{"compound": "Y2P4O13", "space_group": "#15", "method": "r²SCAN", "magnetization M [μ_B/atom]": 0.00}